Simulation summary

solid LaCl₃ (P63/m), etch reaction LaCl3(s) + Hdmae(g) → LaCl2(dmae)(g) + HCl(g) (dmae = 2-dimethylaminoethoxide) | r2SCAN+rVV10 | overall energy of reaction per atom etched 3.13 eV
BaF₂(111), reaction Ba* + 2 F* + SiH4(g) → Ba vacancy + BaHF(g) + SiH3F(g) at a top Ba atom (originally bonded to 7 F), periodic surface cell, 1.48 nm² in area | RPBE//r2SCAN+rVV10 (remark: r2SCAN+rVV10 missed its lab check on which materials etch) | overall energy of reaction per atom etched 5.60 eV
ScF₃(100) (6-fold coordinated site), reaction Sc* + 3 F* + 2 SiBr4(g) → Sc vacancy + ScFBr2(g) + 2 SiFBr3(g) at a top Sc atom (originally bonded to 6 F), periodic surface cell, 1.62 nm² in area | rev-vdW-DF2//r2SCAN+rVV10 (remark: r2SCAN+rVV10 missed its lab check on which materials etch; includes a rearrangement of the surface; the vacancy's form may be peculiar to r2SCAN+rVV10) | overall energy of reaction per atom etched 3.68 eV
fluorine-terminated m-HfO₂(-111) with a F surface density of 18.3 nm⁻², reaction Hf* + 4 F* + 2 SiCl4(g) → Hf vacancy + HfF2Cl2(g) + 2 SiFCl3(g) at a top Hf atom (originally bonded to 6 F; already out on the surface, 6.3 Å from its lattice site), reconstructed surface, 1.31 nm² cell | rev-vdW-DF2//r2SCAN+rVV10 (remark: r2SCAN+rVV10 missed its lab check on which materials etch; the surface has many rebuilt forms, and lower ones may exist; the surface is metastable, as it has a lower form) | overall energy of reaction per atom etched 1.48 eV